Calculated properties

* ordered PtS<sub>0.75</sub>Se<sub>1.25</sub> (P3m1): rev-vdW-DF2 cell length a 3.708 angstrom, c-axis lattice parameter 19.80 angstrom, crystallographic density D<sub>x</sub> 8.956 g/cc, mean nearest-neighbor separation 2.482 angstrom
* ordered Ta<sub>0.5</sub>Nb<sub>0.5</sub>C (P-6), under 7.5 GPa: DFT-PBE cell length a 5.242 angstrom, c-axis lattice parameter 6.003 angstrom, crystallographic density D<sub>x</sub> 10.39 g/cc, mean nearest-neighbor separation 2.153 angstrom, shortest bond length from C to its first coordination sphere 2.136 angstrom, longest C–X distance (X = first-shell neighbor) 2.197 angstrom
* ordered W<sub>0.25</sub>Mo<sub>0.75</sub>O<sub>2</sub> (P-6m2), +2% uniaxial strain parallel to [1-100]: rev-vdW-DF2 cell length a 2.859 angstrom, c-axis lattice parameter 19.91 angstrom, crystallographic density D<sub>x</sub> 7.163 g/cc, mean nearest-neighbor separation 2.038 angstrom, shortest bond length from W to its first coordination sphere 2.049 angstrom, longest W–X distance (X = first-shell neighbor) 2.069 angstrom
* AgCd (Pm-3m): DFT-PBE cell length a 3.390 angstrom, crystallographic density D<sub>x</sub> 9.391 g/cc, mean nearest-neighbor separation 2.936 angstrom; vs observed: a = 3.332 Å (β, CsCl type)
* MgAlCH (P4/mmm), -0.75% uniaxial strain parallel to [110]: DFT-PBEsol cell length a 3.017 angstrom, c-axis lattice parameter 4.327 angstrom, crystallographic density D<sub>x</sub> 2.712 g/cc, mean nearest-neighbor separation 2.121 angstrom, shortest bond length from Al to its first coordination sphere 2.121 angstrom, longest Al–X distance (X = first-shell neighbor) 2.163 angstrom
* TiSi<sub>3</sub>O<sub>8</sub> (R3m), R3m ordering, 50% unlike pairs: DFT-PBEsol cell length a 5.380 angstrom, c-axis lattice parameter 26.95 angstrom, crystallographic density D<sub>x</sub> 1.918 g/cc, mean nearest-neighbor separation 1.630 angstrom
* triclinic ordered In0.25Ga0.25Al0.5Sb (P1, No. 1), Cm chemical order, 54% hetero-pairs: DFT-PBE cell length a 4.472 angstrom, b lattice parameter 7.739 angstrom, c-axis lattice parameter 7.752 angstrom, crystallographic density D<sub>x</sub> 4.762 g/cc, mean nearest-neighbor separation 2.709 angstrom
* CdHg<sub>2</sub>Zn<sub>3</sub>O<sub>6</sub> (Cm), -1.5% (100) biaxial strain: DFT-PBEsol cell length a 19.01 angstrom, b lattice parameter 3.299 angstrom, c-axis lattice parameter 5.335 angstrom, crystallographic density D<sub>x</sub> 7.996 g/cc, mean nearest-neighbor separation 2.032 angstrom, shortest bond length from Cd to its first coordination sphere 2.154 angstrom